hybrid DFT (HSE06) predicts that CaHBO3 in P21 has a computed least direct gap of 6.60 eV. hybrid DFT (HSE06) gives Li5Nb5W3O24 in R3, rhombohedral a computed least direct gap of 4.55 eV and a computed band gap with spin-orbit coupling of 4.41 eV.